Calculated properties

Task: estimate the DFT-r2SCAN result for Si substituting for Sc at the Σ11 (113)[1-10] symmetric tilt grain boundary in L12 Al3Sc (substituting on the most compressed Sc site, one solute atom per 1.11 nm²) (remark: not checked against measurements).
Answer: segregation energy relative to a substitutional site in bulk Al₃Sc (negative = favorable segregation) -0.13 eV